Calculated properties

Within GGA-PBEsol, a (100)-oriented surface of Mo1 Nb6 Ru1 [I4/mmm, #139] (6.8 Å slab) is found to have a WF of 4.57 eV.

A (10-10) film of Hf6Sb2As (about 13 Å thick (on the ordered crystal's own axes), with Nb for the outermost Hf) was studied in HISS, where its WF equals 4.06 eV.

Within r²SCAN+SOC, a (100)-oriented surface of P1 Pd2 Sn1 [Pnma, #62] (13.8 Å slab) is found to have a WF of 4.42 eV.

A (010)-oriented surface of As2 Pt2 Sr1 [P2₁/c, #14] (4.5 Å slab) was studied in mBEEF, where its WF equals 3.59 eV.